Calculated properties

diffusion of the pair of substitutional Al and a vacancy on Ta sites along the (0001) twin boundary in WC-type TaN by RPBE (remark: not checked against measurements; not relaxed in its magnetic state) → lowest-direction migration energy relative to bulk 0.09 eV, migration barrier in the easiest direction minus the bulk's, plus the segregation energy -1.23 eV
quartz (silica) [P3₂21], carbon-aluminum pair (C_Si–Al_Si), M_tot = 2 μ_B at q = +1, M_tot = 1 μ_B at q = 0 by HISS (remark: this method missed its lab check) → trap level E_t − E_v (+1/0) 1.03 eV, trap depth E_c − E_t (+1/0) 7.95 eV
Sb_W substitutional defect in amorphous W₅₀Si₂₀N₃₀, site-averaged by PBEsol on r²SCAN geometries (remark: not checked against measurements; a learned potential made the glass; some hops differ from the host atom's; only 1 site gave a value; sites were chosen for an easy hop of the host's atom) → E_bind to an adjacent W vacancy (> 0 for attraction) 0.57 eV, vacancy-hop activation energy relative to W self-diffusion (migration barrier difference minus binding energy) -1.65 eV
fluorinated (1̄11) surface of monoclinic HfO₂ with 18.3 F atoms per nm², C atom (bonded to 3 H and N; 1.7 Å above the adsorbate-free surface's top heavy atom) of intact adsorbed HfCp(NMe2)3, adsorbed at a surface density of 0.76 × 10¹⁴ per cm² by PBEsol ΔSCF on r²SCAN+rVV10 geometries (remark: its lab check passed, but had no case like this; the surface is metastable, as it has a lower form; a bond of the surface opens) → C 1s BE (vs. E_vac of the adsorbate-free surface, one-point calibration to experiment) 291.36 eV
cleavage of the Si–Br bond in the Si(SiH₃)₃–Br cluster model of halogen-etched silicon by HF₂⁻ in aqueous solution, explicit solvation by 6 further H2O, 1 mol dm⁻³ etchant, by an associative mechanism by LC-ωPBE-D3(BJ)/SMD//B3LYP-D4 (remark: this method missed its lab check) → relative Gibbs energy of the pre-reactive complex (25 °C, separated reactants as zero) 25.4 kJ mol⁻¹, ΔG‡(TS1) vs. separated reactants (Si–F formation, 25 °C) 29.0 kJ mol⁻¹, G_rel of the intermediate (adduct, 25 °C, separated reactants as reference) -7.1 kJ mol⁻¹, G(product complex) − G(separated reactants) at 25 °C -17.5 kJ mol⁻¹
gaseous InEt, name: ethylindium by binary-encounter-Bethe (BEB) theory on G0W0 levels//ωB97X-D3(BJ) (remark: not checked against measurements) → rate coefficient for ionization by electron impact (Maxwell–Boltzmann distribution, k_BT_e = 2 eV) 9.7e-16 m³/s, rate coefficient for ionization by electron impact (Maxwell–Boltzmann distribution, k_BT_e = 3 eV) 5e-15 m³/s, rate coefficient for ionization by electron impact (Maxwell–Boltzmann distribution, k_BT_e = 5 eV) 2.3e-14 m³/s, rate coefficient for ionization by electron impact (Maxwell–Boltzmann distribution, k_BT_e = 10 eV) 9.5e-14 m³/s
rhodium [Fm3̄m], vanadium atoms randomly occupying rhodium lattice sites, N_defects/N_sites = 12.0/100 by LDA on PBEsol geometries → N(E_F) 1.1 states/(eV atom)
NiCl* → Ni* + Cl* on Si-terminated NiSi₂(111) with 15.6 Ni/nm² preadsorbed, slab area 1.15 × 10⁻¹⁴ cm² per cell by rev-vdW-DF2 (remark: this method missed its lab check on clean surfaces' barriers; the saddle has no imaginary mode on a rigid slab) → activation energy from the adsorbed reactant 0.75 eV, activation barrier for the back reaction starting from separately adsorbed products 0.14 eV